First-principles data

r²SCAN gives Mg diffusion along the Σ5 (310)[001] symmetric tilt grain boundary in fcc Rh (remark: this method missed its lab check) an energy of substitutional Mg above the most favourable Mg configuration there of 0.00 eV, a ΔE(Mg_Rh–V_Rh) vs. the lowest-energy Mg configuration there of 1.23 eV and an E(Mg interstitial or interstitialcy) − E(most stable Mg state there) of 0.96 eV.